compound  space group  theory  energy width ΔE of the hyperbolic window [eV]  absorptive part ε_2 of the interband dielectric function averaged from 800 to 2500 nm
Y3Mg3Zn8  Immm  DFT-r2SCAN  0.00  45